Simulation summary

Mg-Y-Cu compound Mg<sub>2</sub>Y<sub>2</sub>Cu (space group #72), (100)-oriented surface, slab thickness = 6.4 Å by DFT (PBEsol) -> calculated energy band gap 0.0 eV
ST12 Ge, substitutional Mg atom (site 1 of 2), 1-in-48 replacement by DFT-LDA (remark: doubtful: it includes the strain energy of another functional's geometry) -> energy of substitution 1.2 eV
scandium titanium rhodium boride Sc<sub>2</sub>TiRh<sub>5</sub>B<sub>2</sub> (space group #127), C on the B site, 1-in-8 replacement by DFT (PBEsol) -> energy of substitution 2.1 eV
Y2CI2 (space group P-3m1), sheet, 2 layers by MS1 -> harmonic mean of the directional hole effective masses 0.377 m_0